| Formula | Case | Theory | ²⁷Al nuclear quadrupole coupling constant (NQCC) [MHz] | Integrated spin magnetization in the atom's Voronoi volume [electrons] |
|---|---|---|---|---|
| 2H-AlN | Mg-for-Al substitution next to an Y-for-Al substitution (Mg_Al–Y_Al), charge +1, spin 1, about C1 symmetry, nucleus: Al with 4 N at 1.86 to 1.90 Å, 3.66 Å from the atom with the most spin | r²SCAN on HSE06 geometries | 4.04 | -0.005 |
| α-Al2O3 | N-for-O substitution next to a Zn-for-Al substitution (N_O–Zn_Al), charge -1, spin 1/2, about C1 symmetry, nucleus: Al with 5 O at 1.87 to 1.98 Å and 1 N at 1.88 Å, 1.88 Å from the atom with the most spin | PBEsol on HSE06 geometries | -6.32 | 0.003 |